Ba3CoO6 (space group C2/m); SevenNet-0 (machine-learned potential) (remark: without LO-TO splitting); highest-frequency Γ mode without LO–TO splitting 544 1/cm